Simulation summary

[PBEsol] tetragonal ZrAl3 (space group I4/mmm, tetragonal), zirconium atoms randomly occupying aluminum lattice sites, D0_23 structure, 12.0 defects per 100 lattice sites, i.e. 16% of the Al sublattice: typical nearest-neighbor distance d(Zr–Zr) = 2.98 Å, typical d_NN(Zr→Al) = 2.84 Å, typical nearest-neighbor distance d(Al–Al) = 2.84 Å